DFT results

When Cr on B's site in BN (F-43m) (charge 0, spin 3/2, about C2v symmetry, nucleus: Cr with 4 N at 1.81 to 1.82 Å, part of the defect and with the most spin) is calculated with DD-PBE0 on HSE06 geometries (remark: transition-metal guests' couplings missed their lab check; the orbital term is left out, and may be large), the ⁵³Cr isotropic HFCC a_iso is 16.3 MHz and the anisotropic hyperfine constant b of ⁵³Cr (A∥ = a + 2b) is 5.24 MHz. We ran PBEsol on HSE06 geometries on the Cr_Al defect in AlN (charge 0, spin 3/2, about Cs symmetry, nucleus: Cr with 4 N at 1.95 to 1.98 Å, part of the defect and with the most spin) (remark: transition-metal guests' couplings missed their lab check; the orbital term is left out, and may be large) and found that its ⁵³Cr isotropic HFCC a_iso is 19.8 MHz and its anisotropic hyperfine constant b of ⁵³Cr (A∥ = a + 2b) is 4.28 MHz.